First-principles data

Task: estimate the r2SCAN result for La5YAl6 in Immm.
Answer: product of resistivity and electron mean free path along the least favourable axis 41.7 ×10⁻¹⁶ Ω m²

Q: What does r2SCAN give for RhPt9Al2 in P4/mmm?
A: The average Bader volume of Rh is 13.5 Å3, the average Bader volume of Pt is 17.2 Å3 and the average Bader volume of Al is 5.1 Å3.

Q: What does r2SCAN give for BaPt2S3 in P41212?
A: The formation energy relative to the convex hull is 0.0 meV per atom, the cohesive energy E_c is 4.89 eV per atom, the density is 7.60 g/cm³ and the ΔH_f (incl. SOC) is -1.156 eV per atom.

Task: estimate the r2SCAN result for SnGeMoO6 in P42nm.
Answer: main component V_zz of the EFG tensor at Sn 5.78 ×10²¹ V/m², asymmetry parameter of the electric field gradient at Sn 0.18, main component V_zz of the EFG tensor at Ge 2.44 ×10²¹ V/m², asymmetry parameter of the electric field gradient at Ge 0.43, magnitude of the Ge quadrupole coupling constant 11.6 MHz and highest NQR transition frequency for Ge 1.90 MHz

Task: estimate the r²SCAN+U+rVV10 result for K3NaCo2Cl8 in P-3m1.
Answer: basal-plane hole effective mass 17 mₑ and hole effective mass along the c axis 46 mₑ

Task: estimate the r2SCAN result for SrMg4Ag in Pmma.
Answer: optical absorption per unit volume of a small spherical particle in water between 400 and 700 nm 16 μm²/μm³ and optical absorption per unit volume of a small spherical particle in water between 700 and 1350 nm 4.4 μm²/μm³

Task: estimate the r2SCAN result for RbLiSeF6 in P312.
Answer: main component V_zz of the EFG tensor at Rb -5.21 ×10²¹ V/m², asymmetry parameter of the electric field gradient at Rb 0.00, magnitude of the Rb quadrupole coupling constant 16.8 MHz, highest NQR transition frequency for Rb 8.41 MHz, main component V_zz of the EFG tensor at Li -0.011 ×10²¹ V/m² and asymmetry parameter of the electric field gradient at Li 0.00

Q: What does r2SCAN give for Ra3Am2O7 in I4/mmm?
A: The magnitude of m_s(Am) with SOC is 4.46 Bohr magnetons.

Task: estimate the r2SCAN result for Ca2LaAl6 in P6/mmm.
Answer: spectral reflectance R(λ) at 450 nm 57 %, spectral reflectance R(λ) at 550 nm 59 %, spectral reflectance R(λ) at 633 nm 59 % and spectral reflectance R(λ) at 650 nm 59 %

Q: What does r²SCAN+rVV10 give for Rb2U2SnTe6 in C2/m?
A: The net magnetic moment μ is 0.00 μB per atom.

Task: estimate the r2SCAN result for Rb3Ta(O2)4 in I-42m.
Answer: elastic modulus c11 77.9 GPa, elastic modulus c12 25.4 GPa, elastic modulus c13 15.9 GPa, elastic modulus c33 48.8 GPa, elastic modulus c44 11.0 GPa and elastic modulus c66 13.5 GPa

Task: estimate the r²SCAN+rVV10 result for C11H13BrO in P21.
Answer: 4p orbital population per Br atom (occupied states) 5.0 and band center ε_4p − E_VBM of occupied Br states -2.25 eV